formula; symmetry; case; theory; computed minimum direct band gap [eV]
BeNaP(100) surface; P4/nmm; film 13.1 angstroms in thickness; rMGGAC; 2.224
AuRbBr4(001) surface; P21/c; film 17.5 angstroms in thickness; HSE06; 2.463
Zn5S2SeTe2; R3m; (11-20) surface, 6.0 Å film; N12; 2.200
PbFrCO3F; P-6m2; -; MS-B86bl; 3.774
BiCuO3; -; (001) slab, around 13 Å in thickness, indices relative to the ordered structure's axes; HLE16; 0.428
Tl2ZrBr6; -; (001) film, about 12 Å thick (on the ordered crystal's own axes); r2SCAN; 2.942
GeSi5(010) surface; P21/m; H-terminated 7.7 Å slab; HSE03; 1.677
GaCs3F6(11-20) surface; R-3; film 6.7 angstroms in thickness; HSE06; 6.731